formula	symmetry	case	functional	remark	result
(1 0 0)-oriented Ba2Cu2Cd2S5 surface	C2/m	t_film = 13.2 Å	HSE06 hybrid DFT	-	E_vac − E_VBM 4.41 eV
Y2VAsO8	I-4m2	-	WC	-	electron effective mass 2.15 m0
(0 0 1)-oriented Ba2NbN3 surface	C2/c	t_film = 6.6 Å	r²SCAN+D3(BJ)	-	computed band-gap energy 2.17 eV
(1 1 0)-oriented Nb5IrRh4 surface	P4/mmm	t_film = 4.0 Å	GGA-PBEsol	doubtful	electronic density of states near the Fermi level (within about 0.2 eV) 1.194 states/eV per atom
Ta8Sn	I4/mmm	(110) surface, 6.9 Å film	r²SCAN+SOC	-	electronic density of states near the Fermi level (within about 0.2 eV) 1.351 states/eV per atom
LiSnAs	R-3m	-	vdW-DF-cx	-	K_0 44 GPa
(1 1 0)-oriented MoNiCu2 surface	P4mm	t_film = 7.3 Å	MS-PBEl	-	electron work function 4.30 eV
Mn4PdNi5	Pmmm	-	PBEsol+DMFT	-	long-time d-shell moment in the paramagnet (maximum over sites) 3.569 Bohr magnetons; largest instantaneous d-electron local moment 3.719 Bohr magnetons